[r2SCAN+U] Cs4Fe5Ge4Si3O24 (space group P-1): volume = 17.3 Å³ per atom
[r²SCAN] NbCoP (space group Pnma): bulk modulus = 247 GPa
[r2SCAN+rVV10] Cs3Sc8Zr4O8N8 (space group R-3m): volume = 14.2 Å³ per atom
[r²SCAN] K2CaTaAs3 (space group Pnma): bulk modulus = 22 GPa
[r2SCAN+U] TiRe2O6 (space group Pbcn): shear modulus = 123 GPa, Young's modulus = 318 GPa
[r²SCAN] CaTa26C27 (space group Fm-3m): net moment = 0.00 μB per atom
[r2SCAN+rVV10] Dy6OsO12 (space group R-3): volume = 13.3 Å³ per atom
[r²SCAN] Zr4As5 (space group R-3m): volume = 23.0 Å³ per atom
[HSE06] LiLaO2 (space group P21/c): calculated least direct gap = 5.47 eV, calculated band gap with spin-orbit coupling = 5.18 eV
[GGA-PBEsol] K2BaGaTaN4 (space group Pnna): energy of formation = -0.64 eV per atom
[r2SCAN+U] SrCo7F16 (space group P1): volume = 12.2 Å³ per atom
[r2SCAN+U] Ba2LaFe3O8 (space group P4/mmm): volume = 13.5 Å³ per atom